Simulation summary

formula & case & functional & remark & gallium 2p core-level binding energy minus its mean value in the film without defects [eV] \\
\hline
amorphous InGaZnO4 of low density (4.75 g/cm³) & Ga atom (neighbours O at 1.84, 1.87 and 1.87 Å; H at 1.62 Å; nearest metal Zn at 3.16 Å; 1.62 Å from the defect) at an O vacancy holding two H (charge 0; as two H on metals; the missing O was bonded to 2 In, 1 Ga and 1 Zn; nearest metals In at 2.0 Å, Ga at 2.3 Å, In at 2.5 Å, Zn at 2.5 Å and Zn at 3.4 Å) & r2SCAN ΔSCF & not checked against measurements; a learned potential made the glass & 0.09 \\